DFT results

MgO, Cr on the Mg site, charge 0, spin 2, about D4h symmetry, nucleus: Cr with 6 O at 2.07 to 2.20 Å, part of the defect and with the most spin by DFT-HSE06 (remark: transition-metal guests' couplings missed their lab check; the orbital term is left out, and may be large) => principal ⁵³Cr hyperfine value (smallest in size) 25.8 MHz, principal ⁵³Cr hyperfine value (middle in size) 25.8 MHz, principal ⁵³Cr hyperfine value (largest in size) 46.7 MHz, core-polarization part of the isotropic ⁵³Cr hyperfine coupling 51.9 MHz
rutile SnO2 (P42/mnm), Cr on Sn's site, charge 0, spin 1, about D2h symmetry, nucleus: Cr with 6 O at 1.93 to 1.96 Å, part of the defect and with the most spin by DFT-HSE06 (remark: transition-metal guests' couplings missed their lab check; the orbital term is left out, and may be large) => principal ⁵³Cr hyperfine value (smallest in size) 10.3 MHz, principal ⁵³Cr hyperfine value (middle in size) 36.0 MHz, principal ⁵³Cr hyperfine value (largest in size) 41.6 MHz, core-polarization part of the isotropic ⁵³Cr hyperfine coupling 59.7 MHz